Simulation summary

ordered ZrSb₀.₅P₀.₅ [P6₃/mmc] by DFT (r2SCAN) → Zr 4d projected DOS at the Fermi level (states/eV per Zr atom) 0.44, Sb 5s projected DOS at the Fermi level (states/eV per Sb atom) 0.006, Sb 5p projected DOS at the Fermi level (states/eV per Sb atom) 0.041, P 3p projected DOS at the Fermi level (states/eV per P atom) 0.023
Mn₅V₃ [Cmmm] by DFT (r2SCAN) → V 3d projected DOS at the Fermi level (states/eV per V atom) 0.22, Mn 3d projected DOS at the Fermi level (states/eV per Mn atom) 0.21
Al₄HfSc₃ [Pmma] by DFT (r2SCAN) → Sc 3d projected DOS at the Fermi level (states/eV per Sc atom) 0.74, Hf 5d projected DOS at the Fermi level (states/eV per Hf atom) 1.06, Al 3p projected DOS at the Fermi level (states/eV per Al atom) 0.20
AlAg₂Sc₈ [C2/m] by DFT (r2SCAN) → Sc 3d projected DOS at the Fermi level (states/eV per Sc atom) 1.33, Ag 4d projected DOS at the Fermi level (states/eV per Ag atom) 0.11, Al 3p projected DOS at the Fermi level (states/eV per Al atom) 0.45